La2AgIn3 (P3m1) / r2SCAN / formation energy: -0.63 eV atom⁻¹
C$_{12}$H$_{36}$Br$_{8}$N$_{6}$O$_{2}$Pd$_{3}$ (P$\bar{1}$, triclinic) / r2SCAN+rVV10 / formation energy: -0.38 eV atom⁻¹
YTlGeS$_{4}$ (P2$_{1}$/m, monoclinic) / r2SCAN+rVV10 / formation energy: -1.18 eV atom⁻¹
V$_{2}$AgO$_{6}$ (P$\bar{1}$, triclinic) / r2SCAN / formation energy: -1.99 eV atom⁻¹
C$_{5}$H$_{7}$NO (P2$_{1}$/c, monoclinic) / r2SCAN+rVV10 / formation energy: -0.26 eV atom⁻¹
LaBa$_{2}$TeO$_{6}$ (I4/m, tetragonal) / r2SCAN / formation energy: -2.57 eV atom⁻¹
Sr2InBi2 (Cmc21) / r2SCAN+rVV10 / formation energy: -0.79 eV atom⁻¹
AuCs$_{4}$HCl$_{2}$ (P2/m, monoclinic) / r2SCAN+rVV10 / formation energy: -1.26 eV atom⁻¹